Si2CGe in Cm, under biaxial strain of -1.2% in the (010) plane
functional: DFT-PBE
lattice constant a: 11.38 Å
lattice parameter b: 3.471 Å
c-axis length: 6.173 Å
ρ: 3.890 g/cm3
mean nearest-neighbour (NN) spacing: 2.029 Å
shortest bond length from C to its first coordination sphere: 1.904 Å

AlB2N2P in Cm, under biaxial strain of +0.5% in the (001) plane
functional: r²SCAN+D3(BJ)
lattice constant a: 13.02 Å
lattice parameter b: 2.963 Å
c-axis length: 8.713 Å
ρ: 2.629 g/cm3
mean nearest-neighbour (NN) spacing: 1.620 Å
shortest bond length from P to its first coordination sphere: 1.810 Å

Cu3In2GaSe6 in P-4m2, +0.5% biaxial strain in the (001) plane
functional: DFT-PBEsol
lattice constant a: 4.063 Å
c-axis length: 16.96 Å
ρ: 5.714 g/cm3
mean nearest-neighbour (NN) spacing: 2.435 Å
shortest bond length from Se to its first coordination sphere: 2.388 Å
longest Se bond length in the first coordination shell: 2.612 Å

wurtzite HgTe, under biaxial strain of +1.5% in the (11-20) plane
functional: DFT (LDA)
lattice constant a: 4.591 Å
c-axis length: 7.594 Å
ρ: 7.985 g/cm3
mean nearest-neighbour (NN) spacing: 2.805 Å
shortest bond length from Hg to its first coordination sphere: 2.805 Å
longest Hg bond length in the first coordination shell: 2.819 Å
measured: unstrained HgTe (zincblende, F-43m): density 8.12 g/cm³ (calculated from unit cell)